Crystal & Space group & Case & Theory & Remark & Result \\
\hline
gaseous WOI2⁻ & - & doublet, anion of: diiodooxotungsten & ωB97X-D3(BJ) & - & harmonic frequency 1 of 6 (lowest to highest) 49 1/cm; harmonic frequency 2 of 6 (lowest to highest) 100 1/cm; harmonic frequency 3 of 6 (lowest to highest) 164 1/cm; harmonic frequency 4 of 6 (lowest to highest) 175 1/cm; harmonic frequency 5 of 6 (lowest to highest) 245 1/cm; harmonic frequency 6 of 6 (lowest to highest) 1051 1/cm \\
monoclinic HfO$_2$ & P2$_1$/c & carbon-silicon pair (C$_{\mathrm{O}}$–Si$_{\mathrm{Hf}}$), charge +3, at a 3-fold site of O, C1 symmetry, atom: the defect's C, with 2 O, 1 Si and 1 Hf as neighbours & r²SCAN & - & largest principal self-force constant with all other atoms frozen 49.2 eV/Å²; on-site IFC (intermediate axis, other atoms fixed) 35.7 eV/Å²; smallest eigenvalue of the on-site force-constant matrix with all other atoms held fixed 15.1 eV/Å² \\
gas-phase dissociative electron attachment e⁻ + c-C5HF7 → C5HF6 (SMILES F[C]1C(F)=CC(F)(F)C1(F)F) + F⁻ & - & parent molecule: 1,3,3,4,4,5,5-heptafluorocyclopentene & r²SCAN-D4//ωB97X-D3(BJ) & not checked against measurements & 0 K thermochemical threshold energy 0.99 eV \\
Ag at the symmetric Σ11 (113)[1-10] tilt GB in face-centered cubic Cu & - & substituting for Cu, 3.14 solute atoms per nm² & PBEsol + Landauer transport & the same calculation in r2SCAN missed its lab check on pure metals' clean boundaries; may not be converged & ΔRA relative to the clean boundary 0.012 fΩ m²; specific resistance 0.0771 fΩ m²; mean probability of electron backscattering at the interface 8.06 %; G/A (Landauer) 1.045 ×10¹⁵ S/m² \\
bare Ru(0001) surface & - & reaction Ru(tmm)(CO)3 → C7H5O3Ru* + H* (by C-H scission; Ru(tmm)(CO)3 = tricarbonyl(trimethylenemethane)ruthenium) at a full inhibitor layer of trimethylamine (bound by NMe3 → C3H8N* + ½ H2; 3.2 per nm²), 1.57 nm² cell & rev-vdW-DF2//r²SCAN+rVV10 & not checked against measurements & apparent activation energy relative to the separated reactants 0.82 eV; activation energy E$_a$ referenced to the adsorbed state 1.39 eV; change in transition-state energy on inhibition, inhibited minus uninhibited, most favourable site on each surface 3.85 eV; ΔE, separated reactants → adsorbed products 0.35 eV \\
reaction Ni(EtCp)* → Ni* + (EtCp)* on Ni(111) & - & - & harmonic transition-state theory on r²SCAN+rVV10//rev-vdW-DF2 & the same calculation in rev-vdW-DF2 missed its lab check on barriers; the saddle has no imaginary mode on a rigid slab; DFT didn't follow the whole path & log10 k$_{fwd}$ (s⁻¹) at 200 °C 5.8; log10 k$_{fwd}$ (s⁻¹) at 300 °C 6.9; log10 k$_{fwd}$ (s⁻¹) at 400 °C 7.7; log10(k$_{rev}$/s⁻¹) at 300 °C, per site at unit coverages 9.9 \\
AuAl$_2$ & Fm-3m & fluorite-type structure, in shear on (001) along [100], other stresses relaxed & r²SCAN & the structure may change to another form before the highest stress & true shear stress τ at γ = 26.2% 5.01 GPa; true shear stress τ at γ = 28% 4.92 GPa \\
Al$_3$Sc & Pm-3m & iridium diffusion by exchange with a vacancy, on Al's site, paired with a vacancy of Al & r²SCAN & - & Bader charge of Ir in the lowest-energy configuration -3.51 e; magnetic moment of Ir in the lowest-energy state 0.0 μ_B; defect-induced volume change upon relaxation, lowest-energy state -5.0 Å³; shortest Ir-Al distance in the lowest-energy state 2.73 Å; shortest Ir-Sc distance in the lowest-energy state 2.87 Å \\
the reaction CH2OH* → CH2* + OH* on Ni/Si-terminated NiSi(111) & - & - & harmonic transition-state theory on r²SCAN+rVV10//rev-vdW-DF2 & the same calculation in rev-vdW-DF2 missed its lab check on barriers & log10 k$_{fwd}$ (s⁻¹) at 200 °C 7.0; log10 k$_{fwd}$ (s⁻¹) at 300 °C 8.1; log10 k$_{fwd}$ (s⁻¹) at 400 °C 8.8; log10(k$_{rev}$/s⁻¹) at 300 °C, per site at unit coverages -9.1 \\
AlN in non-crystalline form & - & one Ne atom, at one cell's lowest site, centred 2.26 Å from the nearest atom of the undisturbed glass, closest contact Ne to N 2.39 Å, at rest & r²SCAN+rVV10 & a learned potential made the glass & net Bader charge of the neon atom -0.09 e; displacement of the most displaced atom of the amorphous host 0.14 Å; energy cost of deforming the glass 0.12 eV \\
dissociation of an isolated SbOBr$_2$ molecule into SbOBr and Br⁻ upon capture of a free electron & - & - & B2GP-PLYP-D3(BJ)//ωB97X-D3(BJ) & not checked against measurements & 0 K thermochemical threshold energy -2.26 eV \\
the gas-phase dissociative electron attachment e⁻ + WF3Cl3 → WF3Cl2 + Cl⁻ & - & - & ωB97M-V//ωB97X-D3(BJ) & not checked against measurements & 0 K thermochemical threshold energy -1.14 eV \\